First-principles data

| Crystal | Theory | Nearest-neighbour distance to Ta at the preferred adsorption site [angstrom] | zad − z_top(clean) at the lowest-energy site [angstrom] | Bader charge q in the most favorable site [e] | Adatom local spin magnetic moment, magnitude, by Hirshfeld analysis at the energetically most favourable site [Bohr magnetons] |
|---|---|---|---|---|---|
| one Mn adatom on strained Ta(110) (εxx = εyy = +3%) | r2SCAN+rVV10 | 2.64 | 1.94 | -0.06 | 4.13 |